Computed values

Task: estimate the TASK on r²SCAN geometries result for 1.56 at.% In-substituted Ge (Fd-3m, impurity density 6.8×10²⁰ cm⁻³) (periodic array of neutral dopants, at the undoped r2SCAN lattice, no spin-orbit coupling, conduction band edge taken at L) (remark: not checked against measurements).
Answer: doping-induced energy shift of the bottom level of the split CB edge manifold 0.031 eV, spectral weight of the lowest level formed by splitting of the conduction band edge E<sub>c</sub> 73 %, energy of the second-lowest split conduction-band-edge level in the doped crystal relative to the undoped edge 0.252 eV and spectral weight of the second-lowest level of the split conduction band edge 16 %